DFT results

orthorhombic Ba2AuO3 (space group #71) / DFT (PBEsol) / enthalpy of formation -1.93 eV/atom
cubic LiNbOsSi (space group #216) / DFT-LDA / enthalpy of formation -0.50 eV/atom